Simulation summary

crystal; case; theory; remark; result
the reaction CH3OH* → CH3O* + H* on Mo(110) precovered with 3.6 PF3 per nm²; 1.12 nm² cell; harmonic transition-state theory on optB88-vdW//rev-vdW-DF2; "the same calculation in rev-vdW-DF2 missed its lab check on clean surfaces' barriers; any barrier to entering the layer is left out"; log10 of the reactive sticking coefficient at 300 °C, neglecting site blocking by the layer 0.0
HCOOH* → CHOH* + O* on acac-precovered Ru(0001) (2.5 acac/nm²); 1.59 nm² cell, acac: acetylacetonate; harmonic transition-state theory on rev-vdW-DF2; "this method missed its lab check on clean surfaces' barriers; any barrier to entering the layer is left out"; log10 of the reactive sticking coefficient at 300 °C, neglecting site blocking by the layer -5.8
Ir(CH2CHCH2)3(ads) → Ir(CH2CHCH2)2(CH2CCH2)(ads) + H(ads) on Ir(111) at an O precoverage of 5.0 nm⁻²; slab cell with a surface area of 1.61 nm²; harmonic transition-state theory on rev-vdW-DF2; "this method missed its lab check on clean surfaces' barriers; any barrier to entering the layer is left out; may be too fast, as any rise to the separated fragments isn't counted"; log10 of the reactive sticking coefficient at 300 °C, neglecting site blocking by the layer 0.0
adsorbed (CH3)2NNH2 splitting into adsorbed N(CH3)2 and NH2 on Rh(111) predosed with 1.9 (Cp) per nm²; slab cell with a surface area of 1.57 nm²; harmonic transition-state theory on rev-vdW-DF2; "this method missed its lab check on clean surfaces' barriers; any barrier to entering the layer is left out; may be too fast, as any rise to the separated fragments isn't counted"; log10 of the reactive sticking coefficient at 300 °C, neglecting site blocking by the layer 0.0
reaction SiCl2F2* → SiCl2F* + F* on Ru/Si-terminated CsCl-type RuSi(110) precovered with 12.3 F per nm²; slab cell with a surface area of 0.97 nm²; harmonic transition-state theory on rev-vdW-DF2; "this method missed its lab check on clean surfaces' barriers; the layer has a lower arrangement that the search missed; the surface itself rearranges; counts from the reactant's rearranged layer; may include a further rebuilding of the surface; only an estimate, as no saddle converged"; log10 of the reactive sticking coefficient at 300 °C, neglecting site blocking by the layer -21.5
SiH3Cl* → SiH3* + Cl* on Si-terminated tetragonal WSi2(112) with 8.0 Cl/nm² preadsorbed; slab cell with a surface area of 1.24 nm²; harmonic transition-state theory on optB88-vdW//rev-vdW-DF2; "the same calculation in rev-vdW-DF2 missed its lab check on clean surfaces' barriers; the layer has a lower arrangement that the search missed; the surface itself rearranges; may include a further rebuilding of the surface"; log10 of the reactive sticking coefficient at 300 °C, neglecting site blocking by the layer -20.9
reaction Al(N(CH3)2)3* → Al(N(CH3)2)2* + N(CH3)2* on Al/Ni-terminated NiAl(110) precovered with 2.4 Me-amd per nm²; 1.64 nm² cell, Me-amd: N,N'-dimethylacetamidinate; harmonic transition-state theory on r2SCAN+rVV10//rev-vdW-DF2; "the same calculation in rev-vdW-DF2 missed its lab check on clean surfaces' barriers; the saddle has no imaginary mode on a rigid slab; any barrier to entering the layer is left out; may be too fast, as any rise to the separated fragments isn't counted"; log10 of the reactive sticking coefficient at 300 °C, neglecting site blocking by the layer -0.4
SiHCl3* dissociation into SiCl3* and H* on Si-terminated TaSi2(10-12) with 7.9 preadsorbed Cl atoms per nm²; slab cell with a surface area of 1.53 nm²; harmonic transition-state theory on rev-vdW-DF2; "this method missed its lab check on clean surfaces' barriers; the surface itself rearranges; counts from the reactant's rearranged layer; the top may be too high, as its layer is in a higher form than the reactant's; may include a further rebuilding of the surface; may be too fast, as any rise to the separated fragments isn't counted"; log10 of the reactive sticking coefficient at 300 °C, neglecting site blocking by the layer -14.2
reaction AlH2(iPr-amd)* → AlH2* + iPr-amd* on Al-terminated θ-CuAl2(001); iPr-amd: N,N'-diisopropylacetamidinate; harmonic transition-state theory on RPBE//rev-vdW-DF2; "the barrier may be too low, as DFT didn't follow the whole path; DFT didn't follow the whole path"; log10 of the probability of reaction per surface impingement from the gas at 300 °C -13.3
MoOCl4* dissociation to MoOCl3* + Cl* over Si-precovered, Si-terminated Mo3Si(110) (8.9 adatoms/nm²); slab cell with a surface area of 1.35 nm²; harmonic transition-state theory on rev-vdW-DF2; "this method missed its lab check on clean surfaces' barriers; no saddle, as the path falls straight to the products; may be too fast, as any rise to the separated fragments isn't counted"; log10 of the probability of reaction per surface impingement from the gas at 300 °C 0.0
TiSi2(111) surface reaction Si2Cl6* → SiCl2SiCl3* + Cl* (C54 structure, Si-terminated slab, 8.8 at./nm² of preadsorbed Br); slab cell with a surface area of 1.36 nm²; harmonic transition-state theory on rev-vdW-DF2; "this method missed its lab check on clean surfaces' barriers; the layer has a lower arrangement that the search missed; the barrier may be too high, as the path starts above the reactants' lowest state; the surface itself rearranges; counts from the reactant's rearranged layer; the top may be too high, as its layer is in a higher form than the reactant's; the search may have missed a lower arrangement of the layer; may include a further rebuilding of the surface; the layer is metastable; the barrier may be too low, as DFT didn't follow the whole path; may be too fast, as any rise to the separated fragments isn't counted"; log10 of the reactive sticking coefficient at 300 °C, neglecting site blocking by the layer -27.6
the reaction SiH3Cl* → SiH3* + Cl* on Co/Si-terminated CoSi(100) precovered with 3.2 Me-amd per nm²; 1.56 nm² cell, Me-amd: N,N'-dimethylacetamidinate; harmonic transition-state theory on rev-vdW-DF2; "this method missed its lab check on clean surfaces' barriers; the layer has a lower arrangement that the search missed"; log10 of the reactive sticking coefficient at 300 °C, neglecting site blocking by the layer -4.7
reaction AlH3(N(CH3)3)* → AlH3* + N(CH3)3* on Al-terminated RuAl(100) precovered with 3.1 (Cp) per nm²; slab cell with a surface area of 1.61 nm²; harmonic transition-state theory on RPBE//rev-vdW-DF2; "no saddle, and the path may rise further; may be too fast, as any rise to the separated fragments isn't counted"; log10 of the reactive sticking coefficient at 300 °C, neglecting site blocking by the layer -8.9
reaction Sc(N(CH3)2)3* → Sc(CH3NCH2)(N(CH3)2)2* + H* on Al/Sc-terminated Al3Sc(111) precovered with 15.3 Al per nm²; slab cell with a surface area of 2.03 nm²; harmonic transition-state theory on r2SCAN+rVV10//rev-vdW-DF2; "the same calculation in rev-vdW-DF2 missed its lab check on clean surfaces' barriers; the barrier may be far too high, as the path may not begin at the reactant's lowest pose; the surface itself rearranges; only an estimate, as no saddle converged; may be too fast, as any rise to the separated fragments isn't counted"; log10 of the probability of reaction per surface impingement from the gas at 300 °C 0.0
reaction SiH3CH3* → SiH2CH3* + H* on Si-terminated PtSi(011) (axes b < a < c) precovered with 7.6 F per nm²; slab cell with a surface area of 1.58 nm²; harmonic transition-state theory on optB88-vdW//rev-vdW-DF2; "the same calculation in rev-vdW-DF2 missed its lab check on clean surfaces' barriers; the layer has a lower arrangement that the search missed; the saddle has no imaginary mode on a rigid slab; the surface itself rearranges; counts from the reactant's rearranged layer; the top may be too high, as its layer is in a higher form than the reactant's; may include a further rebuilding of the surface; any barrier to entering the layer is left out"; log10 of the reactive sticking coefficient at 300 °C, neglecting site blocking by the layer -5.7
the reaction MoF5* → MoF4* + F* on Si-terminated tetragonal MoSi2(112) precovered with 3.2 N(CH3)2 per nm²; 1.24 nm² cell; harmonic transition-state theory on r2SCAN+rVV10//rev-vdW-DF2; "the same calculation in rev-vdW-DF2 missed its lab check on clean surfaces' barriers; no saddle, as the path falls straight to the products; may be too fast, as any rise to the separated fragments isn't counted; further bonds break past the saddle"; log10 of the reactive sticking coefficient at 300 °C, neglecting site blocking by the layer 0.0
reaction TiCpCl3* → TiCl3* + (Cp)* on Al-terminated Al3Ti(110) precovered with 7.1 CH3 per nm²; slab cell with a surface area of 1.4 nm²; harmonic transition-state theory on RPBE//rev-vdW-DF2; "the layer has a lower arrangement that the search missed; the program warned about an electronic state; the layer rearranges into a lower form than its reference; the search may have missed a lower arrangement of the layer; the layer is metastable; only an estimate, as no saddle converged; may be too fast, as any rise to the separated fragments isn't counted"; log10 of the reactive sticking coefficient at 300 °C, neglecting site blocking by the layer -50.4
the reaction HI* → H* + I* on Ni/Si-terminated NiSi(111) precovered with 6.0 I per nm²; 1.16 nm² cell; harmonic transition-state theory on RPBE//rev-vdW-DF2; -; log10 of the reactive sticking coefficient at 300 °C, neglecting site blocking by the layer -13.6
NbI5* → NbI4* + I* step on Si-terminated NbSi2(10-12) at a N(CH3)2 precoverage of 3.3 nm⁻²; slab cell with a surface area of 1.53 nm²; harmonic transition-state theory on RPBE//rev-vdW-DF2; "the barrier may be too high, as the path starts above the reactants' lowest state; the saddle has no imaginary mode on a rigid slab; the surface itself rearranges; the layer rearranges into a higher form than its reference, and a lower one may exist; the search may have missed a lower arrangement of the layer; may be too fast, as any rise to the separated fragments isn't counted"; log10 of the reactive sticking coefficient at 300 °C, neglecting site blocking by the layer -20.8
the reaction Ni(CH2CHCH2)(Cp)* → Ni(CH2CHCH2)* + (Cp)* on Ni-terminated δ-Ni2Si(100) (axes b < a < c) precovered with 22.9 Ni per nm²; 1.05 nm² cell; harmonic transition-state theory on optB88-vdW//rev-vdW-DF2; "the same calculation in rev-vdW-DF2 missed its lab check on clean surfaces' barriers; the program warned about an electronic state; may be too fast, as any rise to the separated fragments isn't counted"; log10 of the probability of reaction per surface impingement from the gas at 300 °C 0.0
reaction Ti(N(CH3)2)2Cl2* → Ti(N(CH3)2)2Cl* + Cl* on Al-terminated γ-TiAl(110) precovered with 7.3 Cl per nm²; slab cell with a surface area of 1.37 nm²; harmonic transition-state theory on r2SCAN+rVV10//rev-vdW-DF2; "the same calculation in rev-vdW-DF2 missed its lab check on clean surfaces' barriers; the layer has a lower arrangement that the search missed; the saddle has no imaginary mode on a rigid slab; the surface itself rearranges; counts from the reactant's rearranged layer; the top may be too high, as its layer is in a higher form than the reactant's; the search may have missed a lower arrangement of the layer; may include a further rebuilding of the surface; the layer is metastable; any barrier to entering the layer is left out; the slab's lower magnetic state isn't used; may be too fast, as any rise to the separated fragments isn't counted"; log10 of the reactive sticking coefficient at 300 °C, neglecting site blocking by the layer -6.3
reaction NiCp(NO)* → Ni(Cp)* + NO* on Si-terminated NiSi2(111) precovered with 7.8 Cl per nm²; slab cell with a surface area of 1.15 nm²; harmonic transition-state theory on RPBE//rev-vdW-DF2; "the surface itself rearranges; the layer rearranges into a higher form than its reference, and a lower one may exist; any barrier to entering the layer is left out; only an estimate, as no saddle converged; may be too fast, as any rise to the separated fragments isn't counted"; log10 of the reactive sticking coefficient at 300 °C, neglecting site blocking by the layer -32.1
Co(CH2CHCH2)(CO)3* dissociation into Co(CH2CHCH)(CO)3* and H* on Si-terminated CoSi2(111) with 6.1 preadsorbed Co atoms per nm²; slab cell with a surface area of 1.49 nm²; harmonic transition-state theory on rev-vdW-DF2; "this method missed its lab check on clean surfaces' barriers; may be too fast, as any rise to the separated fragments isn't counted; further bonds break past the saddle"; log10 of the probability of reaction per surface impingement from the gas at 300 °C 0.0